Task: estimate the PET-OMat-S (machine-learned potential) result for Nb₂AsP [Imm2].
Answer: G_VRH 95.28 GPa and isotropic Young's modulus in the Voigt–Reuss–Hill (VRH) scheme 241.2 GPa

Task: estimate the AM05 result for HfZr₂O₆ [C2] (+2.4% uniaxial strain along [100]) (remark: doubtful).
Answer: hole effective mass m_h* harmonically averaged over directions 2.137 m₀